Calculated properties

Calculations on CuPdIrMg3Y3 (P-6, no. 174) with r2SCAN yield a number of 4d electrons per yttrium atom in filled states of 2.2, a band center ε_4d − EF of occupied Y states of -2.16 eV, a number of 5d electrons per iridium atom in filled states of 8.3, a band center ε_5d − EF of occupied Ir states of -2.58 eV, a number of 4d electrons per palladium atom in filled states of 9.4 and a band center ε_4d − EF of occupied Pd states of -3.31 eV.
Calculations on the bismuth molybdenum oxide Bi2MoO6 (P4_2/mnm, no. 136) with HSE06 yield a computed Eg of 1.60 eV. When Bi2MoO6 (Pca21) is measured, the optical gap is 2.66 eV (powder, diffuse reflectance Tauc plot).
With r2SCAN+rVV10, we obtain for the lithium rhenium chloride Li2ReCl6 (R-3, no. 148) a Vzz at the Li nucleus of 0.00 ×10²¹ V/m², a Vzz at the Re nucleus of 0.47 ×10²¹ V/m², a Re quadrupolar asymmetry parameter ηQ of 0.49, an absolute value of eQV_zz/h at the rhenium nucleus of 21.9 MHz, a maximum rhenium nuclear quadrupole resonance (NQR) frequency of 6.29 MHz and a Vzz at the Cl nucleus of 13.8 ×10²¹ V/m².
With r2SCAN with spin–orbit coupling, we obtain for Ra3Te2Se (P-3m1, no. 164) a spin splitting of the valence band of 0.00 meV, a coefficient α of the SOC-induced valence-band spin splitting of 0.00 eV Å, a conduction band spin-splitting energy of 0.00 meV and a coefficient α of the linear-in-k spin splitting in the conduction band of 0.00 eV Å.